DFT results

crystal & system & functional & remark & VFE of Al [eV] & formation energy E_f of the Al self-interstitial defect [eV] \\
\hline
Al self-diffusion along the coincidence interface of Al(111) with N-terminated TiN(111) & 13:12 heterointerface supercell, azimuthal angle 16.1°, misfit strain of -1.7% and -1.7% accommodated in TiN & RPBE & the same calculation in r2SCAN missed its lab check; an idealized interface; the clean interface may be only metastable & 0.26 & 1.64 \\